formula	case	functional	remark	result
monoclinic hafnium oxide	Cu interstitial, +1 charge state, 1 × 10²⁰ defects per cm³, excluding scattering by free carriers, isotropic average	HSE06 (partly with r2SCAN force constants) + T-matrix and Boltzmann transport	the same calculation in r2SCAN missed its lab check on dopants that give free carriers; the defect's scattering is probably a little low; the host's anharmonic force constants fit less well than usual; rough, as an atom is too loosely held to be harmonic	κ_lat at room temperature with boundary scattering (L = 20 nm) 4.88 W/(m·K); κ_lat at room temperature with boundary scattering (L = 100 nm) 7.34 W/(m·K); κ_lat at room temperature with boundary scattering (L = 1000 nm) 9.99 W/(m·K)
α-In₂Se₃-type Al₂Se₃ monolayer	in a form with sixfold metals and the middle anion centred (AbCaB), on its own relaxed lattice	r2SCAN+rVV10	not checked against measurements	total-energy difference E − E(polar) 225.10 meV per 5-atom cell